| formula | symmetry | system | theory | remark | result |
|---|---|---|---|---|---|
| the reaction C2H2* → 2 CH* on Rh(111) precovered with 6.0 CO per nm² | - | 1.01 nm² cell | harmonic transition-state theory on rev-vdW-DF2 | this method missed its lab check on clean surfaces' barriers; any barrier to entering the layer is left out | decadic logarithm of the reactive sticking coefficient at 300 °C in the absence of blocking by the layer 0.0 |
| amorphous mixed oxide of indium, gallium and zinc in the atomic proportions 1:4:1 | - | O atom (bonded to 2 In and 1 Ga; 3.39 Å from the defect) at interstitial H (charge -1; as H on metal; nearest metals Ga at 1.6 Å, Ga at 2.5 Å, In at 2.7 Å, Ga at 2.9 Å and Ga at 3.4 Å) | r²SCAN | such values missed their lab check; a learned potential made the glass; usually not the lowest form at this charge | C_Q(¹⁷O) 5.34 MHz; EFG asymmetry parameter η 0.43 |
| gaseous S(OMe)2 | - | name: dimethoxosulfur | B2GP-PLYP-D3(BJ)//ωB97X-D3(BJ) | not checked against measurements | first vertical ionization energy 8.65 eV; adiabatic ionisation potential (AIP) 8.06 eV; EA (adiabatic) 0.14 eV; anion VDE 2.38 eV |
| zinc blende AlSb | - | Sn replacing Al (Sn(Al)), charge +1 | GGA-PBEsol | - | nearest-neighbor Sn–Sb distance (4 Sb atoms) 2.81 angstrom; stretching force constant between tin and each of its 4 nearest antimony atoms 5.4 eV/Å² |
| H₃O⁺-assisted cleavage of the Si–N bond of Si(NH₂)F₂-N(SiH₃)₂ (a Si3N4 model cluster) by HF in water | - | 3 further explicit waters, etchant at 1 mol/L, its parts already together, associative path | ωB97M-V/C-PCM//B3LYP-D4 | this method missed its lab check | Gibbs free energy of the reactant complex relative to the separated reactants at 25 °C 14.1 kJ/mol; free energy of TS1 (Si–F formation with H transfer) relative to the isolated reactants at 25 °C 15.0 kJ/mol; ΔG of the first intermediate (adduct) vs. separated reactants at 25 °C -33.4 kJ/mol; ΔG‡(TS2) with respect to the separated reactants for Si–O bond formation at 25 °C -18.4 kJ/mol; relative Gibbs energy of the adduct INT2 (25 °C, separated reactants as zero) -29.1 kJ/mol; Gibbs energy ΔG of transition state 3 (hydrogen transfer step) with respect to infinitely separated reactants at 25 °C -8.8 kJ/mol |
| beta-Si3N4 | P63/m | Ti on Si's site next to a vacancy of N, charge -3, spin 1, on the N site with 3 Si at a mean 1.74 Å, about Cs symmetry, nucleus: Si with 4 N at 1.67 to 1.77 Å, 2.95 Å from the atom with the most spin, mean of 2 alike | DD-PBE0 on HSE06 geometries | the ground state is unsure; the isotropic part lacks core polarization | isotropic hyperfine interaction with the ²⁹Si nucleus -9.03 MHz; silicon-29 dipolar hyperfine coupling constant (A∥ − A_iso)/2 0.54 MHz |
| clean Ru(0001) | - | reaction Ti(NMe2)4 → Ti(NMe2)3* + NMe2* (Ti(NMe2)4 = tetrakis(dimethylamido)titanium) at a full inhibitor layer of aniline (bound by aniline → C6H6N* + ½ H2; 1.9 per nm²), 1.57 nm² cell | r²SCAN+rVV10 | not checked against measurements | energy of the adsorbed products relative to the separated reactants -0.66 eV |
| wurtzite BeO | P6₃mc | interstitial Co atom (Coᵢ), with the pure elements as reservoirs | HSE | a lower state may be missing; the guest may have taken a host atom's site; a hybrid suits this metal reservoir poorly; not checked against measurements | energy of formation for net charge +2 with the electron chemical potential at the VBM -0.92 eV |
| Ge-I | - | defect pair of a Ge vacancy and a Ge vacancy (Va(Ge)–Va(Ge)), at the measured lattice, charge -3, spin 1/2, about C1 symmetry, nucleus: Ge with 4 Ge at 2.45 to 2.52 Å, 2.52 Å from the atom with the most spin | r²SCAN on HSE06 geometries | probably depends on the cell's size; sensitive to the k-mesh | Voronoi atomic spin population ρ 0.043 electrons |
| SiPh(OMe)3 adsorbed on α-cristobalite SiO2(101) with 2.4 OSiMe3 and 2.4 OH per nm² | - | coverage 0.61 per nm², intact | r²SCAN+rVV10 | one of several forms of this termination | shortest O-H···O hydrogen bond length, from surface H to acceptor O 1.79 angstrom; largest change in Si–O bond distance upon adsorption 0.017 angstrom; largest change in C–O bond distance upon adsorption 0.014 angstrom |
| ZnInGaO₄ | R3m | Fe replacing Zn (Fe(Zn)), ordered model, charge +1, 5 unpaired electrons, no free-carrier scattering, 1e20 defects/cm³ | PBEsol (partly with r²SCAN force constants) + T-matrix and Boltzmann transport | the same calculation in r2SCAN missed its lab check on dopants that give free carriers; the defect's scattering is probably a little low; leaves out scattering by the defect's spin or reorientation; the real, disordered material conducts heat much less well | in-plane (⊥ c) lattice thermal conductivity at room temperature 24.4 W/mK; lattice thermal conductivity along the c axis at room temperature 18.1 W/mK |
| ferroelectric orthorhombic HfO₂ | - | N replacing O (N(O)), in its lowest form at each charge | HSE | not checked against measurements | relaxation volume in charge state 0 1.9 Å³ |
| Cu₂O(100) with 5.6 bridging OH per 100 Å² (model for the native oxide on copper) | - | reaction C6H11O* + H2O → C6H12O + OH* at a full inhibitor layer of 3-hexyne (bound by hexyne + H* → C6H11*; 2.8 per nm²), 1.43 nm² cell, gas at 10 Pa | transition-state theory on HSE06-D3(BJ)//r²SCAN+rVV10 | r2SCAN+rVV10 missed its lab check on layers' densities and losses; the reference surface relaxed to a lower form | log10 of the reverse rate constant in s⁻¹ at 250 °C 11.7; log10 of the fraction of impinging molecules that react at 250 °C -8.8 |
| unimolecular decomposition of TaH₂F₃(g) to TaHF₃(g) and H(g) | - | - | B2GP-PLYP-D3(BJ)//ωB97X-D3(BJ) | not checked against measurements | BDE at 0 K 2.77 eV |
| step in which adsorbed CH₂C(C)CH and adsorbed O react to give adsorbed CHC(C)CH and adsorbed OH on Mo(111) | - | - | rev-vdW-DF2 | this method missed its lab check | reaction barrier referenced to the separately adsorbed reactants 1.57 eV |
| Al(N(CH₃)₂)3(ads) on Al₃Ti(110) (Al termination) | - | - | optB88-vdW//rev-vdW-DF2 | the same calculation in rev-vdW-DF2 missed its lab check on binding energies | Gibbs free energy change on adsorption (harmonic) at 200 °C and 10 Pa -1.14 eV; Gibbs free energy change on adsorption (harmonic) at 300 °C and 10 Pa -0.82 eV; Gibbs free energy change on adsorption (harmonic) at 400 °C and 10 Pa -0.50 eV |
| surface reaction SiH₂Cl(a) → SiH₂(a) + Cl(a) on the Si termination of hexagonal MoSi₂(101̄1) | - | - | r²SCAN+rVV10//rev-vdW-DF2 | the same calculation in rev-vdW-DF2 missed its lab check; a pose with a barely broken bond is lower; the path may rise further; only an estimate, as no saddle converged | activation energy from the adsorbed reactant 0.01 eV |
| Mo in place of one Al atom in the top plane of the Al/Ni-terminated NiAl(110) surface | - | - | rev-vdW-DF2 | this method missed its lab check on pure metals | Mo-for-Al substitution energy vs. solid molybdenum and aluminum 2.45 eV; energy of segregation from the corresponding site 4.2 Å deep to this site (negative if favorable) 0.14 eV |
| dissociative ionization of gas-phase LaH₂(OH) by electron impact to give LaH(OH)⁺ + H + 2e⁻ | - | - | B2GP-PLYP-D3(BJ)//ωB97X-D3(BJ) | not checked against measurements | thermodynamic threshold energy at 0 K 8.02 eV |
| aqueous [GaCl3(H2O)] | - | tetrahedral, singlet | ωB97M-V/SMD//B3LYP-D4 with no outer waters | - | lowest Ga–Cl WBI 0.85; max. WBI(Ga–Cl) 0.86; Ga–OH2 Wiberg bond index 0.39 |
| addition reaction OsO₄ + SiH₄ → OsO₂(SiH₃O)(OH) in the gas phase | - | - | r²SCAN-D4//ωB97X-D3(BJ) | not checked against measurements | singlet TS enthalpy relative to isolated reactants (T = 298 K) 57.1 kJ/mol |
| AlMe2Cl adsorbed on bare TiN(111), ending in Ti | - | coverage 1.08 per nm², intact | vdW-DF2 | the same calculation in r2SCAN+rVV10 missed its lab check; the program warned about an electronic state; may include a change of the slab's magnetic state; counts from the monomer, though the vapour can be largely dimers; at best metastable, as a reacted form is lower in r2SCAN+rVV10 | E_slab+ads − E_slab − E_ads,free -1.32 eV |
| gaseous IrCl3⁻ | - | doublet, anion of: iridium trichloride | ωB97X-D3(BJ) | a ground state's spin is unsure | harmonic wavenumber of normal mode 1 of 6 in order of increasing frequency 66 cm⁻¹; harmonic wavenumber of normal mode 2 of 6 in order of increasing frequency 100 cm⁻¹; harmonic wavenumber of normal mode 3 of 6 in order of increasing frequency 129 cm⁻¹; harmonic wavenumber of normal mode 4 of 6 in order of increasing frequency 343 cm⁻¹; harmonic wavenumber of normal mode 5 of 6 in order of increasing frequency 345 cm⁻¹; harmonic wavenumber of normal mode 6 of 6 in order of increasing frequency 390 cm⁻¹ |
| the aqueous oxidation of the Ge-Ge bond of GeH(SiH3)2-GeH3 (a cluster model of SiGe) by peracetic acid | - | 3 further explicit waters, etchant at 1 mol/L, one-step oxidation | ωB97M-V/SMD//B3LYP-D4 | this method missed its lab check; probably too high, as this functional overestimates saddles with a long O-O bond | electronic energy of the transition state relative to the separated reactants (2 Ge-O bonds form, Ge-Ge breaks and O-O breaks) 104.5 kJ/mol |
| initially clean m-ZrO₂(1̄11) with an adsorbed HBr density of 6.8 × 10¹⁴ cm⁻² | - | 1.33 nm² cell | r²SCAN+rVV10 | a rebuilt layer, which a real surface needn't reach | pre-modification mean Bader charge of surface O that becomes bonded to 1 added H -1.36 e; mean Bader charge of surface O bonded to 1 added H, after modification -1.35 e; d_bb(O–Zr), mean over intact back bonds, before modification, surface O bonded to 1 added H 2.212 angstrom; avg. O-Zr back bond length, modified surface, intact bonds, surface O with 1 added H 2.248 angstrom |
| amorphous Y2Si2O7 | - | reaction Y-O + H2O → Y-OH + H-O of one molecule with one Y-O bond, at one 2.31 Å bond picked as typical, with the attacked Y bonded to 7 O, and the leaving O to 1 Si and 2 Y at angles of 87° and 127° to the bond | r²SCAN on r²SCAN+rVV10 geometries | not checked against measurements; a learned potential made the glass; other bonds change too; the search is unsure in glasses with a metal | energy of the unreacted molecule adjacent to the bond vs. the isolated molecule and guest-free glass 0.03 eV |
| ReGe2 | C2/m | r2SCAN structure, axes b < c < a | HSE06 + Boltzmann transport with a constant mean free path | the same calculation in r2SCAN missed its lab check; a component's sign depends on the scattering that is assumed; so anisotropic that a polycrystal's value can lie far from the mean | direction-averaged initial slope dρ_H/dB of the ordinary Hall resistivity at 295 K (negative if electron-like) -6.59 ×10⁻¹⁰ m³/C |
| amorphous mixed oxide of indium, gallium and zinc in the atomic proportions 3:1:1 | - | O atom (bonded to 4 In at 2.16 to 2.50 Å), defect-free, quenched sample 4 | HSE06 on r²SCAN geometries | such values missed their lab check; a learned potential made the glass | C_Q(¹⁷O) 2.53 MHz |
| reaction Al(C₂H₅)₂Cl(a) → Al(C₂H₅)₂(a) + Cl(a) on Al-terminated γ-TiAl(110) | - | - | harmonic transition-state theory on rev-vdW-DF2 | this method missed its lab check on barriers; a reactant or product has no intact minimum | lg(k_fwd/s⁻¹) at 200 °C 10.3; lg(k_fwd/s⁻¹) at 300 °C 10.7; lg(k_fwd/s⁻¹) at 400 °C 10.9; log10 of the reactive sticking coefficient at 300 °C 0.0 |
| wet-etch step in which the Si-O bond of the SiGe oxide model Si(OH)₃-OGe(OH)₃ is acid-hydrolyzed with aqueous H₃O⁺ | - | 3 further explicit waters, etchant at 1 mol/L, associative path | LC-ωPBE-D3(BJ)/SMD//B3LYP-D4 | this method missed its lab check; probably too high, as the hydronium must stay beside the bond | ΔG‡(25 °C, largest rise from reactants or any earlier minimum) 88.0 kJ/mol; log10(k_Eyring/s⁻¹) per bond at 25 °C with 1 mol/L etchant -2.6 |
| β-ZrF₄ (1̄11) surface | - | ligand transfer F* + SiHCl(CH3)2 → Cl* + SiHF(CH3)2, which hands Cl to a top Zr atom (originally bonded to 6 F), 1.80 nm² cell | transition-state theory on HSE06-D3(BJ)//r²SCAN+rVV10 | r2SCAN+rVV10 missed its lab check on barriers; the barrier may be largely the molecule's release from another site | log10 of the rate of passing over the activation barrier in s⁻¹ per available site, gas reactant at 1 Torr, 150 °C -4.8; log10 of the rate of passing over the activation barrier in s⁻¹ per available site, gas reactant at 1 Torr, 250 °C -3.8; log10 of the rate of passing over the activation barrier in s⁻¹ per available site, gas reactant at 1 Torr, 350 °C -3.1; log10 of the unimolecular rate constant in s⁻¹ at 150 °C, adsorbed state to transition state 0.0; log10 of the unimolecular rate constant in s⁻¹ at 250 °C, adsorbed state to transition state 2.3; log10 of the unimolecular rate constant in s⁻¹ at 350 °C, adsorbed state to transition state 3.9 |
| gas-phase reaction Hf(CH3O)3Cp + SiH3OH → Hf(OSiH3)(CH3O)2Cp + CH3OH | - | second reactant: a molecular model of a lone silanol, in its smallest model; surface modeled: silica | ωB97M-V//ωB97X-D3(BJ) | not checked against measurements; the saddle lies below the separated products | singlet TS enthalpy relative to isolated reactants (T = 298 K) -29.2 kJ/mol |